We ran r2SCAN+rVV10 on monoclinic Ba6RhIr (space group C2/m) and found that its second-order elastic constant C46 is -0.6 GPa.
We ran r2SCAN on Sc5IrIn4 (space group P4/mmm) and found that its second-order elastic constant C11 is 125 GPa, its second-order elastic constant C12 is 52.0 GPa, its second-order elastic constant C13 is 62.8 GPa, its second-order elastic constant C33 is 121 GPa, its second-order elastic constant C44 is 63.5 GPa and its second-order elastic constant C66 is 52.0 GPa.